First-principles data

## FrLuO2 (P63/mmc)
PBEsol results
volume: 17.9 Å³ per atom

## GaIr2Nb (I4/mmm)
PBEsol results
energy of formation: -0.54 eV per atom

## RhFeSi2 (P4/mmm), at the lattice parameters of FeCoSi2
HSE06 results
net moment: 0.30 μB per atom

## SrRuRhAs2 (I-4m2)
PET-MAD-S 1.6 (machine-learned potential) results
lowest optical phonon at the zone centre (negative if imaginary): 86.94 cm⁻¹

## In6AlP5As2 (R3m)
BEEF-vdW results
calculated smallest direct gap: 0.451 eV

## NbNi2Ga (Immm)
PBEsol results
volume: 12.9 Å³ per atom

## CsKAgSb (Ama2)
Hartree-Fock results
calculated band gap: 5.63 eV

## NbY2KO6 (C2/m), at the lattice parameters of KLa2NbO6
r2SCAN results
remark: without LO-TO splitting
top optical phonon: 757 cm⁻¹

## CuAuCl6 (R-3)
PBEsol results
remark: without LO-TO splitting
top optical phonon: 302 cm⁻¹

## GaCuPdIr (F-43m), 10 GPa
PBEsol results
lowest optical phonon at the zone centre (negative if imaginary): 164.8 cm⁻¹

## HfSn2O6 (P-31m), -1.2% uniaxial strain along [0001]
HSE06 results
remark: without LO-TO splitting
top optical phonon: 737 cm⁻¹

## hexagonal CoMnGe (P63/mmc), -1.5% axial strain in the [11-20] direction
PBEsol results
net moment: 0.92 μB per atom
lab value: unstrained CoMnGe (Ni2In type, P63/mmc): saturation moment per atom = 0.92 μB